First-principles data

a shorted capacitor of polar (Pca21) Hf0.5Zr0.5O2 (001) between Mo(110) electrodes, 8 cation planes thick, ordered alloy, bcc Mo strained to fit the film, single domain, polarization counted from cubic fluorite, with Ge in place of all the outermost cations at its top interface, polarized toward the top interface, planes counted from the interface that the polarization points away from
functional: r2SCAN+rVV10
remark: not checked against measurements; an interface reacted
layer-resolved out-of-plane cation–anion polar shift (cation layer 2): 0.25 Å
layer-resolved out-of-plane cation–anion polar shift (cation layer 3): 0.26 Å
layer-resolved out-of-plane cation–anion polar shift (cation layer 4): 0.27 Å
layer-resolved out-of-plane cation–anion polar shift (cation layer 5): 0.27 Å
layer-resolved out-of-plane cation–anion polar shift (cation layer 6): 0.27 Å
layer-resolved out-of-plane cation–anion polar shift (cation layer 7): 0.28 Å

short-circuited TiN(111)/Pca2_1-Hf<sub>0.5</sub>Zr<sub>0.5</sub>O<sub>2</sub>(001)/TiN(111) heterostructure with each electrode terminated by its Ti plane, 8 cation planes thick, ordered alloy, rock-salt TiN strained to fit the film, abrupt single-domain model, polarization counted from cubic fluorite, polarized from bottom to top, with one added H atom between cation planes 1 and 2 from the bottom, one per 79 Å², neutral cell, planes counted from the interface that the polarization points away from
functional: r2SCAN+rVV10
remark: not checked against measurements; the defect may be spread over several sites; the film became distorted at an interface
layer-resolved out-of-plane cation–anion polar shift (cation layer 2): 0.31 Å
layer-resolved out-of-plane cation–anion polar shift (cation layer 3): 0.26 Å
layer-resolved out-of-plane cation–anion polar shift (cation layer 4): 0.26 Å
layer-resolved out-of-plane cation–anion polar shift (cation layer 5): 0.26 Å
layer-resolved out-of-plane cation–anion polar shift (cation layer 6): 0.26 Å
layer-resolved out-of-plane cation–anion polar shift (cation layer 7): 0.17 Å

orthorhombic (Pca2_1) Hf<sub>0.5</sub>Zr<sub>0.5</sub>O<sub>2</sub>(001) ferroelectric capacitor with Ag(111) electrodes at zero bias, 8 cation planes thick, ordered alloy, fcc Ag strained to fit the film, abrupt single-domain model, polarization counted from cubic fluorite, polarized from bottom to top, with one O moved from the film's outermost layer into the electrode at the bottom interface, one per 79 Å², neutral cell, planes counted from the interface that the polarization points away from
functional: r2SCAN+rVV10
remark: not checked against measurements
layer-resolved out-of-plane cation–anion polar shift (cation layer 2): 0.31 Å
layer-resolved out-of-plane cation–anion polar shift (cation layer 3): 0.32 Å
layer-resolved out-of-plane cation–anion polar shift (cation layer 4): 0.32 Å
layer-resolved out-of-plane cation–anion polar shift (cation layer 5): 0.33 Å
layer-resolved out-of-plane cation–anion polar shift (cation layer 6): 0.33 Å
layer-resolved out-of-plane cation–anion polar shift (cation layer 7): 0.36 Å

short-circuited Ru(0001)/wurtzite AlN(0001)/Ru(0001) capacitor, 8 cation planes thick, hcp Ru strained to fit the film, abrupt single-domain model, with 1/3 N removed for each outermost cation at its top interface, polarized away from the top interface, planes counted from the interface that the polarization points away from
functional: r2SCAN+rVV10
remark: not checked against measurements
layer-resolved out-of-plane cation–anion polar shift (cation layer 2): 0.59 Å
layer-resolved out-of-plane cation–anion polar shift (cation layer 3): 0.60 Å
layer-resolved out-of-plane cation–anion polar shift (cation layer 4): 0.60 Å
layer-resolved out-of-plane cation–anion polar shift (cation layer 5): 0.60 Å
layer-resolved out-of-plane cation–anion polar shift (cation layer 6): 0.60 Å
layer-resolved out-of-plane cation–anion polar shift (cation layer 7): 0.60 Å

orthorhombic (Pca2_1) HfO<sub>2</sub>(001) ferroelectric capacitor with Pt(110) electrodes at zero bias, 8 cation planes thick, fcc Pt strained to fit the film, abrupt single-domain model, polarization counted from cubic fluorite, polarized from bottom to top, with one O moved from the film's outermost layer into the electrode at the bottom interface, one per 79 Å², neutral cell, planes counted from the interface that the polarization points away from
functional: r2SCAN+rVV10
remark: not checked against measurements; the electrode is strained by up to 6.2%; an electrode reconstructed; the defect may be spread over several sites
layer-resolved out-of-plane cation–anion polar shift (cation layer 2): 0.30 Å
layer-resolved out-of-plane cation–anion polar shift (cation layer 3): 0.31 Å
layer-resolved out-of-plane cation–anion polar shift (cation layer 4): 0.31 Å
layer-resolved out-of-plane cation–anion polar shift (cation layer 5): 0.31 Å
layer-resolved out-of-plane cation–anion polar shift (cation layer 6): 0.32 Å
layer-resolved out-of-plane cation–anion polar shift (cation layer 7): 0.34 Å